First-principles data

## Ti2O3(SO4) in C2/m
r²SCAN+rVV10 results
volume per atom: 11 Å³ per atom

## Fe₂Rh in Pmma
r²SCAN results
volume per atom: 13 Å³ per atom

## Co₂PdZn₂ in I4/mmm
r²SCAN results
volume per atom: 13 Å³ per atom

## NiSc₃O₆ in P1̄
r²SCAN+U results
volume per atom: 11 Å³ per atom

## ScZrO₂ in R3̄m
r²SCAN results
volume per atom: 15 Å³ per atom

## Na21CaZr12O35(NO2) in Cm
HSE results
volume per atom: 13 Å³ per atom

## MgCoSb6 in C2/c
r²SCAN+rVV10 results
volume per atom: 25 Å³ per atom

## V₅Ru₂Pt₃ in Cmmm
r²SCAN results
volume per atom: 14 Å³ per atom